DFT results

## four-coordinate vacancy in HfO$_2$ at a relative chemical potential Δμ(O) of −1 eV
VASP (PBEsol, Makov-Payne) results
E$_{relax}$ for the first trapped electron: 1.11 eV
U (correlation energy): 0.350 eV
binding energy E$_b$: 0.000 eV